First-principles data

## monoclinic HfO2 (P21/c, no. 14), complex of a lutetium dopant on a hafnium site and a tantalum dopant on a hafnium site, global-minimum configuration found for each charge state
HSEsol results
remark: not checked against measurements
defect relaxation volume in charge state -1 at EF = E_VBM: 4.9 Å^3
relaxation volume at charge -1, Fermi level at the bottom of the conduction band: 3.0 Å^3

## bixbyite In2O3 (Ia-3), interstitial Cr, in the lowest form on its migration path
PBEsol results
remark: depends on the cell's size; a rival form or path lies close; not checked against measurements
defect relaxation volume in charge state +3 at EF = E_VBM: 10.5 Å^3
relaxation volume at charge +3, Fermi level at the bottom of the conduction band: 26.4 Å^3

## zircon (O4SiZr), aluminum in an interstitial position, in the lowest-lying minimum on its diffusion path
PBEsol results
remark: not checked against measurements
defect relaxation volume in charge state +3 at EF = E_VBM: 8.7 Å^3
relaxation volume at charge +3, Fermi level at the bottom of the conduction band: 21.1 Å^3

## zincblende AsB, complex of a silicon dopant on an arsenic site and the boron vacancy, global-minimum configuration found for each charge state
HSE06 results
remark: not checked against measurements
defect relaxation volume for q = 0: -1.9 Å^3
strain derivative of the formation energy in charge state 0 under tensile biaxial strain in the (001) plane: 26 meV/%
strain sensitivity of the defect formation energy under [110] uniaxial tensile stress, signed minimum over orientations (q = 0): -5 meV/%
rate of change of the formation energy with uniaxial-stress tensile strain along [110], q = 0, highest value over orientations: 30 meV/%

## HfZrO4 (Pc), W on Hf's site next to a vacancy of O, an ordered alloy, in its lowest form at each charge
DD-r2SCAN results
remark: not checked against measurements
defect relaxation volume in charge state +3 at EF = E_VBM: -2.0 Å^3
relaxation volume at charge +3, Fermi level at the bottom of the conduction band: 4.5 Å^3

## Pd2Si (P-62m, no. 189), palladium vacancy migration, matrix self-diffusion
r2SCAN results
relaxation volume in the lowest-energy state: -2.8 Å^3
relaxation volume ΔV_rel at the transition state: 3.3 Å^3

## α-Al2O3 (R-3c), Re on Al's site, in its lowest form at each charge
HSE06 results
remark: not checked against measurements
defect relaxation volume in charge state +1 at EF = E_VBM: 8.0 Å^3
relaxation volume at charge +1, Fermi level at the bottom of the conduction band: 16.2 Å^3

## α-GaN, complex of a fluorine dopant on a nitrogen site and a sulfur dopant on a nitrogen site, global-minimum configuration found for each charge state
HSE06 results
remark: the pair may not be bound; not checked against measurements
defect relaxation volume in charge state +3 at EF = E_VBM: 20.9 Å^3
relaxation volume at charge +3, Fermi level at the bottom of the conduction band: 39.2 Å^3
formation energy shift per percent of tensile biaxial (001) strain, q = +3, at EF = EV: -489 meV/%
rate of change of the formation energy with uniaxial-stress tensile strain along [100], q = +3, Fermi energy at the valence band edge, lowest value over orientations: -169 meV/%
maximum strain derivative of the defect formation energy over orientations, uniaxial tension along [100], charge state +3, Fermi level at the VBM: -164 meV/%

## zincblende GaP (F-43m, no. 216), chromium in an interstitial position, in the lowest-lying minimum on its diffusion path
HSE06 results
remark: not checked against measurements
defect relaxation volume in charge state +1 at EF = E_VBM: 12.8 Å^3
relaxation volume at charge +1, Fermi level at the bottom of the conduction band: 9.6 Å^3

## zincblende CdTe, complex of the cadmium vacancy and the cadmium vacancy, global-minimum configuration found for each charge state
DD-r2SCAN results
remark: the pair may not be bound; not checked against measurements
defect relaxation volume in charge state -3 at EF = E_VBM: -49.2 Å^3
relaxation volume at charge -3, Fermi level at the bottom of the conduction band: -89.4 Å^3
lower bound over defect orientations of the formation energy change per unit tensile biaxial strain in the (001) plane, charge -3, Fermi level at VBM: 80 meV/%
biaxial strain coefficient of the defect formation energy ((001) plane, tensile positive), highest value over all orientations, charge state -3, Fermi energy at the valence-band edge: 94 meV/%
rate of change of the formation energy with uniaxial-stress tensile strain along [110], q = -3, Fermi energy at the valence band edge, lowest value over orientations: 33 meV/%
maximum strain derivative of the defect formation energy over orientations, uniaxial tension along [110], charge state -3, Fermi level at the VBM: 61 meV/%

## Al3Ir (P63/mmc), rearranged defect that began as C on Al's site, begun on the 4f Al site
r2SCAN results
remark: the lattice has imaginary phonons in one or more functionals; a host atom left its site as it relaxed; may depend on the cell's size; another form has nearly the same energy
defect relaxation volume (192-site supercell): 5.9 Å^3
nearest defect atom–Al distance: 1.97 Å
displacement of the C defect atom from its original site: 1.90 Å

## zincblende AlAs (F-43m, no. 216), ruthenium in an interstitial position, in the lowest-lying minimum on its diffusion path
r2SCAN results
remark: not checked against measurements
defect relaxation volume for q = 0: 6.2 Å^3

## rhombohedral perovskite AlLaO3, complex of a hafnium dopant on an aluminum site and the lanthanum vacancy, global-minimum configuration found for each charge state
HSEsol results
remark: rough, as the host's stress is far from linear; not checked against measurements
defect relaxation volume in charge state -1 at EF = E_VBM: 14.1 Å^3
relaxation volume at charge -1, Fermi level at the bottom of the conduction band: 15.8 Å^3

## anatase O2Ti (I41/amd, no. 141), argon in an interstitial position, in the lowest-lying minimum on its diffusion path
HSE06 results
remark: a rival form or path lies close; not checked against measurements
defect relaxation volume for q = 0: 10.9 Å^3

## monoclinic ZrO2 (P21/c), C on O's site next to Ga on Zr's site, in its lowest form at each charge
HSE06 results
remark: not checked against measurements
defect relaxation volume in charge state +2 at EF = E_VBM: 3.3 Å^3
relaxation volume at charge +2, Fermi level at the bottom of the conduction band: 2.2 Å^3

## hexagonal GeO2, zinc in an interstitial position, in the lowest-lying minimum on its diffusion path
r2SCAN results
remark: a rival form or path lies close; not checked against measurements
defect relaxation volume in charge state +2 at EF = E_VBM: 7.6 Å^3
relaxation volume at charge +2, Fermi level at the bottom of the conduction band: 20.9 Å^3